formula, symmetry, case, method, remark, result
(0001)-oriented SnCu₃ surface, P6₃/mmc, 4.3 Å thick film, PBEsol, -, E_vac − E_F 4.49 eV
VSnS4, C2/m, "sheet, 1 layer", LDA, -, E_vac − E_F 6.13 eV
Si₃GeSn₂, Imm2, "P at the Si position (P_Si) (next to 4 Sn), on 1 of 15 sublattice sites", PBEsol, -, a-axis length 4.113 angstrom; b lattice parameter 4.155 angstrom; c 17.46 angstrom; average bond length at the dopant site (4 nearest neighbors) 2.585 angstrom; change in cell volume per atom 0.052 %
BaPtSb, P-6m2, -, WC, doubtful, electronic density of states near the Fermi level (within about 0.4 eV) 0.570 states/eV per atom
(110)-oriented AlAgLi₂ surface, F-43m, 4.4 Å thick film, PBE+D4, -, electronic density of states near the Fermi level (within about 0.2 eV) 0.326 states/eV per atom
tungsten phosphide (WP), P-6m2, -, PBEsol, -, formation energy per atom -0.50 eV/atom
RuTiBa₂O₆, P4/mmm, "Nb at the Ti position (Nb_Ti), on 1 of 4 sublattice sites", PBE, -, a-axis length 4.030 angstrom; c 8.092 angstrom; average bond length at the dopant site (6 nearest neighbors) 2.003 angstrom; change in cell volume per atom 1.284 %
Al₅V₂, P4/mbm, -, WC, -, calculated energy gap 0.00 eV
Li2Bi2Se3S, Imm2, "(100) surface, 14.0 Å film", PBE0@PBE, -, calculated lowest direct bandgap 1.861 eV
ordered CuHg₀.₅Zn₀.₅, Pmmm, -, PBEsol, without LO-TO splitting, top zone-centre optical mode 202 cm-1
TiVCN, R3m, -, LDA, -, a-axis length 2.923 angstrom; c 14.38 angstrom; ρ_calc 5.845 g/cm³; average nearest-neighbour interatomic distance 2.055 angstrom; minimum interatomic distance 2.033 angstrom
Co₃Cu₃S₄Se₂, P3m1, "Cl at the Se position (Cl_Se) (3-fold site), 16.7% Cl doping", HSE06, -, largest on-site spin moment 2.340 μB
ZnSnTe₂, R3m, -, MACE-MPA-0+D3(BJ) (machine-learned potential), -, modulus of rigidity (Hill average) 13.03 GPa; VRH-averaged elastic modulus E 33.85 GPa; elastic stiffness constant C11 55.61 GPa; elastic stiffness constant C12 26.19 GPa; elastic stiffness constant C13 12.51 GPa; elastic stiffness constant C33 44.56 GPa
Pb₃Se₂Te, C2/c, -, AM05, doubtful: it includes the strain energy of another functional's geometry, formation energy per atom -0.53 eV/atom
(11-20)-oriented Y₂CSe surface, R-3m, 3.7 Å thick film, PBEsol, -, calculated energy gap 1.14 eV
YMnSi, P4/nmm, "(100) surface, 7.8 Å film", PBEsol, -, electronic density of states near the Fermi level (within about 0.2 eV) 0.960 states/eV per atom; electron spin polarization in an energy window around E_F -12.33 %; largest on-site spin moment 2.097 μB